[RPBE ΔSCF on r2SCAN+rVV10 geometries] uncovered (111) face of rhodium, surface Rh atom (bonded to 9 Rh, and to O and C of the adsorbate; level with the adsorbate-free surface's top heavy atom; one of 2 alike) beside intact adsorbed dicobalt hexacarbonyl tert-butylacetylene, coverage 1.01 per nm² (remark: its lab check passed, but had no case like this; at best metastable, as a reacted form is lower): Rh 3d5/2 binding energy (referenced to the Fermi level, calibrated to one measured line) = 306.99 eV, rhodium 3d5/2 core-electron binding energy shift (ΔCEBE) from the same level in the substrate = -0.23 eV